Simulation summary

At the HSE06-D3(BJ)//r2SCAN+rVV10 with a CCSD(T) cluster correction level, the etch step (*O)3SiF + COF2(g) → (*O)2SiF2 + *OCOF (COF2 breaking the Si-O back bond) on a-SiO₂ with a surface fluorine concentration of 4.1 at./nm² (Si site with initial bond lengths Si-F 1.56 Å and Si-O 1.61, 1.62, 1.64 Å, breaking the 1.64 Å bond, 1.45 nm² cell) (remark: not checked against measurements; one patch of a glass that a learned potential made; one site of one small amorphous model; the surface is metastable, as it has a lower form) shows an adsorption energy of the pre-reaction complex (negative if exothermic) of -0.32 eV and a product energy relative to the separated reactants of -1.65 eV.

According to r2SCAN+rVV10, the reaction SiH3CH3(g) → SiH2CH3* + H* (dissociative adsorption; SiH2CH3 goes to the C atom and H to the Si atom) at two bonded surface atoms (bare Si and bare C) on otherwise H-covered 4H-SiC(11-20) (1.07 nm² cell) (remark: not checked against measurements) has an energy of adsorption of the unreacted species (exothermic taken as negative) of -0.60 eV and a reaction energy ΔE (separated reactants → product) of -2.73 eV.